First-principles data

compound  system  theory  remark  electron affinity (EA) [eV]
Sb2SeTe2  2D sheet, both in-plane lattice constants changed by -1.5%  PBE+D3(BJ)  doubtful  3.86